Calculations on ZnCdHgSe2Te (Cm) with LDA (remark: doubtful: it includes the strain energy of another functional's geometry) yield an energy of mixing ΔE_mix (reference states: Cd2HgSe2Te and Zn2HgSe2Te, both in space group P3m1) of -0.381 meV/atom.